Simulation summary

* clean TiN(100) vs. a-SiO2 with 4.1 OH/nm², initial uptake of tricarbonyl(1,3-cyclohexadiene)ruthenium after the inhibitor pyridine (100 Pa; a full layer wherever it stays), precursor pressure of 10 Pa: transition-state theory on optB88-vdW//r²SCAN+rVV10 (no better than guessing on published processes) (remark: r2SCAN+rVV10 missed its lab check on sticking probabilities; first steps on ideal surfaces, not a film's selectivity; one patch of a glass that a learned potential made; the limits are for a further step that takes 1 s or no time; the slab has a lower form; this approach missed its lab check on selectivity; uptake on SiO2 may be too low; uptake on TiN(100) is rough) lower limit of log10 of the uptake rate on TiN(100) over that on SiO2 (150 °C) -27.9, lower limit of log10 of the uptake rate on TiN(100) over that on SiO2 (250 °C) -25.2, lower limit of log10 of the uptake rate on TiN(100) over that on SiO2 (350 °C) -23.3, upper limit of log10 of the uptake rate on TiN(100) over that on SiO2 (150 °C) -14.9, upper limit of log10 of the uptake rate on TiN(100) over that on SiO2 (250 °C) -10.7, upper limit of log10 of the uptake rate on TiN(100) over that on SiO2 (350 °C) -9.3